- a-InGaZnO4, O atom (neighbours Ga at 1.81 Å (which has 4 O), Zn at 1.92 Å (4 O), Zn at 2.04 Å (5 O); 2.57 Å from the defect) at interstitial H (charge 0; as H on metal; nearest metals Zn at 1.7 Å, In at 2.2 Å, Ga at 2.7 Å, Ga at 3.1 Å and Ga at 3.2 Å): LAK on r2SCAN geometries (remark: a learned potential made the glass; the structure isn't a minimum in HSE06; this form is never the stable one in HSE06) net s spin on the atom (in its PAW sphere) 0.003 electrons, net p spin on the atom (in its PAW sphere) 0.124 electrons
- amorphous In-Ga-Zn oxide (In:Ga:Zn = 1:1:2), In atom (neighbours O at 2.09, 2.12, 2.14, 2.16 and 2.37 Å; nearest metal Ga at 3.08 Å; 4.77 Å from the defect) at an O vacancy holding one H (charge 0; as H on metal; the missing O was bonded to 1 In and 2 Zn; nearest metals In at 1.6 Å, Zn at 2.2 Å, Zn at 2.4 Å, Zn at 3.1 Å and Ga at 3.4 Å): r²SCAN (remark: a learned potential made the glass; it may ionize in a larger cell; this form is never the stable one in HSE06) net s spin on the atom (in its PAW sphere) 0.010 electrons, net p spin on the atom (in its PAW sphere) 0.004 electrons, net d spin on the atom (in its PAW sphere) 0.001 electrons
- In-Ga-O in the amorphous phase (In:Ga at. ratio 1:2), Ga atom (neighbours O at 1.86, 1.86 and 1.88 Å; nearest metal Ga at 2.76 Å; 1.92 Å from the defect) with the most spin in its sphere at an O vacancy (charge +1; the missing O was bonded to 4 Ga; nearest metals Ga at 1.9 Å, Ga at 2.3 Å, Ga at 2.3 Å, Ga at 2.4 Å and Ga at 3.2 Å): LAK on r2SCAN geometries (remark: a learned potential made the glass; this form is never the stable one in HSE06) net s spin on the atom (in its PAW sphere) 0.109 electrons, net p spin on the atom (in its PAW sphere) 0.121 electrons, net d spin on the atom (in its PAW sphere) 0.008 electrons
- non-crystalline In–Ga–Zn oxide with [In]:[Ga]:[Zn] = 3:1:2, In atom (neighbours O at 2.09, 2.10, 2.13, 2.14 and 2.15 Å; nearest metal Ga at 3.30 Å; 5.22 Å from the defect) at an O vacancy (charge +1; the missing O was bonded to 1 In, 1 Ga and 2 Zn; nearest metals Zn at 2.1 Å, Zn at 2.1 Å, In at 2.5 Å, Ga at 2.9 Å and Ga at 3.2 Å): LAK on r2SCAN geometries (remark: a learned potential made the glass; it may ionize in a larger cell; this form is never the stable one in HSE06) net s spin on the atom (in its PAW sphere) 0.006 electrons, net p spin on the atom (in its PAW sphere) 0.001 electrons, net d spin on the atom (in its PAW sphere) 0.001 electrons